First-principles data

one C atom replacing Si in the vicinity of the SiO2/4H-SiC(1-100) interface, 0.3 Å into the amorphous SiO2 from interface 1, at a site bonded to 1 C + 3 O by TASK (remark: one site in one model; includes a wider rearrangement of the stack; involves a charge that breaks a bond of the interface's own; the same calculation in HSE06 missed its lab check) → (0/-2) charge transition level above the VBM of 4H-SiC 2.64 eV